Task: estimate the PBE+D3 result for a (010) slab of ordered Ga<sub>0.4</sub>Al<sub>0.6</sub>P<sub>0.4</sub>As<sub>0.6</sub> in No. 8 (thickness t = 7.9 Å).
Answer: E<sub>vac</sub> − E<sub>CBM</sub> 4.21 eV

Q: What does GGA-PBEsol give for a (10-10) slab of Sn<sub>3</sub>SeTe<sub>2</sub> in No. 164 (thickness t = 11.4 Å)?
A: The E<sub>vac</sub> − E<sub>CBM</sub> is 4.31 eV.